Computed values

formula, symmetry, case, theory, result
ordered Sc0.25In0.25Al0.5N, "P-4m2, no. 115", (100)-plane biaxial strain: -2.4%, LDA (VWN), calculated minimum direct band gap 2.008 eV
Ti2SnN, "P63/mmc, no. 194", -, DFT (PBEsol), volume per atom 14.1 A^3/atom
Ag2ZnPbTe4, I-4, -, r2SCAN+SOC, calculated band gap Eg 0.00 eV
ordered Sb2S1.5Se0.5Te, "R3m, no. 160", -, PET-MAD-S 1.6+D3(BJ) (machine-learned potential), shear modulus (VRH average) 21.10 GPa; E_VRH 53.37 GPa; elastic constant C11 77.83 GPa; elastic constant C12 25.04 GPa; elastic constant C13 24.12 GPa; elastic constant C33 47.48 GPa
MgCu2SnTeSe3, "Cm, no. 8", -, MACE-MPA-0 (machine-learned potential), bulk modulus B0 48 GPa
NiRhF6, "R-3, no. 148", in the ZnRhF6 lattice, HSE06 hybrid DFT, calculated band gap Eg 2.24 eV
MgBePb2P2As2, "P1, no. 1", -, PBEsol+D3, calculated band gap Eg 0.00 eV
In4AlGaN6, "Pm, no. 6", uniaxial strain ε = -1% along [100], HSE06 hybrid DFT, lowest q = 0 optical phonon frequency ν_opt (minus sign if imaginary) 83.22 cm⁻¹